According to r2SCAN, AlSiP [P3m1] has an effective LO phonon energy ħω_LO of 58 meV.